* PbCdSiS4 (Fdd2), temperature: 300: r2SCAN+rVV10 κ_L along c at room temperature (r2SCAN-BTE) 0.51 W/m-K
* Cs2Al2OSe3 (P-1), temperature: 300: r²SCAN κ_L along c at room temperature (r2SCAN-BTE) 0.82 W/m-K